DFT results

## monoclinic Tl2Ta4O11 (C2/c, No. 15)
DFT-r2SCAN results
density: 10.06 g/cm³
energy above competing phases: 7 meV/atom
cohesive energy: 6.69 eV/atom

## rhombohedral Ti4V4Fe15Si9 (R3m, No. 160)
DFT-r2SCAN results
density: 6.98 g/cm³
energy above competing phases: 33 meV/atom
cohesive energy: 5.09 eV/atom

## trigonal Al2BC (P3m1, No. 156)
DFT-r2SCAN results
density: 2.79 g/cm³
energy above competing phases: 301 meV/atom
cohesive energy: 5.15 eV/atom
states at Fermi level: 0.16 per eV per atom

## triclinic Cu3Cd6In3Sn2S14 (P1, No. 1)
r2SCAN+rVV10 results
density: 4.79 g/cm³
energy above competing phases: 37 meV/atom
cohesive energy: 3.44 eV/atom

## SrSn2Bi2 (R-3m)
r2SCAN+rVV10 results
density: 7.32 g/cm³
energy above competing phases: 56 meV/atom
cohesive energy: 3.17 eV/atom
states at Fermi level: 0.037 per eV per atom

## K18Pr16Se3S32 (P2)
r2SCAN+rVV10 results
density: 3.62 g/cm³
energy above competing phases: 4 meV/atom
states at Fermi level: 0.00 per eV per atom

## orthorhombic CsSr10SnSb9 (Iba2, No. 45)
r2SCAN+rVV10 results
density: 5.05 g/cm³
energy above competing phases: 19 meV/atom
cohesive energy: 3.45 eV/atom

## hexagonal LaGa2 (P6/mmm, No. 191)
DFT-r2SCAN results
density: 6.45 g/cm³
energy above competing phases: -74 meV/atom
cohesive energy: 4.02 eV/atom
states at Fermi level: 0.45 per eV per atom

## CsGe2I5 (C2/m)
r2SCAN+rVV10 results
density: 4.72 g/cm³
energy above competing phases: 30 meV/atom
cohesive energy: 2.67 eV/atom

## orthorhombic CaMnB4 (Cmmm, No. 65)
DFT-r2SCAN results
density: 3.96 g/cm³
energy above competing phases: 12 meV/atom
cohesive energy: 5.45 eV/atom
states at Fermi level: 0.12 per eV per atom

## cubic Nb6CuCd (Pm-3, No. 200)
DFT-r2SCAN results
density: 8.70 g/cm³
energy above competing phases: 137 meV/atom
cohesive energy: 5.31 eV/atom
states at Fermi level: 1.37 per eV per atom

## monoclinic K2Hf4Mo3Si3O24 (C2, No. 5)
DFT-r2SCAN results
density: 4.31 g/cm³
energy above competing phases: 74 meV/atom
cohesive energy: 6.40 eV/atom

## tetragonal ZnAu2O4 (I4_1/amd, No. 141)
DFT-r2SCAN results
density: 8.77 g/cm³
energy above competing phases: 91 meV/atom
cohesive energy: 3.33 eV/atom

## Rb2Si2O5 (R-3)
DFT-r2SCAN results
density: 3.17 g/cm³
energy above competing phases: 13 meV/atom
cohesive energy: 5.50 eV/atom
observed: Rb2Si2O5 (amorphous): density = 3.275 g/cm³

## orthorhombic Er2GaSi (Pmc2_1, No. 26)
r2SCAN+rVV10 results
density: 8.31 g/cm³
energy above competing phases: 6 meV/atom
states at Fermi level: 0.58 per eV per atom

## tetragonal ZnIn2SiAs4 (I-42m, No. 121)
DFT-r2SCAN results
density: 5.21 g/cm³
energy above competing phases: 28 meV/atom
cohesive energy: 3.10 eV/atom

## hexagonal HgTaHS2 (P-6m2, No. 187)
r2SCAN+rVV10 results
density: 8.31 g/cm³
energy above competing phases: 24 meV/atom
cohesive energy: 4.30 eV/atom

## rhombohedral Ac2PbSe (R-3m, No. 166)
r2SCAN+rVV10 results
density: 8.47 g/cm³
energy above competing phases: 34 meV/atom
cohesive energy: 4.83 eV/atom
states at Fermi level: 0.22 per eV per atom

## rhombohedral Ti3B2N2 (R-3m, No. 166)
DFT-r2SCAN results
density: 5.05 g/cm³
energy above competing phases: 21 meV/atom
cohesive energy: 6.71 eV/atom
states at Fermi level: 0.25 per eV per atom

## Co2Ni3Ag7Al4Ge2 (P4/mmm)
DFT-r2SCAN results
density: 8.40 g/cm³
energy above competing phases: 65 meV/atom
cohesive energy: 3.88 eV/atom
states at Fermi level: 0.32 per eV per atom

## GaAlTe2 (R3m)
r2SCAN+rVV10 results
density: 4.75 g/cm³
energy above competing phases: 2 meV/atom
cohesive energy: 3.38 eV/atom

## Mg4ZnSe5 (R3m)
r2SCAN+rVV10 results
density: 3.66 g/cm³
energy above competing phases: 30 meV/atom
cohesive energy: 3.56 eV/atom

## trigonal Ti3NbN4 (P3m1, No. 156)
DFT-r2SCAN results
density: 6.17 g/cm³
energy above competing phases: 23 meV/atom
cohesive energy: 6.72 eV/atom
states at Fermi level: 0.44 per eV per atom

## rhombohedral AlTi4Si2N8 (R3m, No. 160)
DFT-r2SCAN results
density: 4.29 g/cm³
cohesive energy: 6.25 eV/atom
states at Fermi level: 0.212 per eV per atom

## cubic YZr6N8 (Fm-3m, No. 225)
DFT-r2SCAN results
density: 6.45 g/cm³
energy above competing phases: 150 meV/atom
cohesive energy: 6.87 eV/atom
states at Fermi level: 0.15 per eV per atom

## monoclinic CsCaInS3 (C2/c, No. 15)
vdW-DF3-opt2 results
density: 3.40 g/cm³
energy above competing phases: 142 meV/atom

## zircon-type LuVO4 (I41/amd)
DFT-r2SCAN results
density: 6.30 g/cm³
energy above competing phases: -195 meV/atom
cohesive energy: 6.64 eV/atom
observed: density = 6.266 g/cm³ (zircon-type, single crystal, 296 K, X-ray density, single-crystal X-ray diffraction)

## orthorhombic lead nickel tungstate (Pnma, No. 62)
r2SCAN+U results
density: 9.70 g/cm³
energy above competing phases: 27 meV/atom

## orthorhombic PtSnSb2 (Immm, No. 71)
r2SCAN+rVV10 results
density: 8.92 g/cm³
energy above competing phases: 64 meV/atom
cohesive energy: 4.13 eV/atom
states at Fermi level: 0.32 per eV per atom

## monoclinic Mn3O5 (C2/c, No. 15)
r2SCAN+U results
density: 4.97 g/cm³
energy above competing phases: 45 meV/atom
states at Fermi level: 0.22 per eV per atom

## Mg2GeS4 (Imma)
r2SCAN+rVV10 results
density: 2.96 g/cm³
energy above competing phases: 167 meV/atom
cohesive energy: 3.87 eV/atom

## orthorhombic GaAlP2 (Pna2_1, No. 33)
DFT-r2SCAN results
density: 3.22 g/cm³
energy above competing phases: 11 meV/atom
cohesive energy: 3.92 eV/atom